Simulation summary

HoIrIn [P$\bar{6}$2m, #189] | DFT-r2SCAN | incompressibility 123 GPa